First-principles data

HSE06 predicts that Ba1 Cu2 S2 (space group #164) has a calculated minimum vertical gap between the valence and conduction bands of 1.98 eV. Measurements on Ba1 Cu2 S2 (α, Pnma) find a band gap of 2.3 eV.
HSE06 gives Ge1 Mg1 O5 Sn1 (space group #15) a calculated minimum vertical gap between the valence and conduction bands of 4.54 eV, a volumetric mass density of 4.77 g/cc and a ΔE vs. competing phases of 44 meV/atom.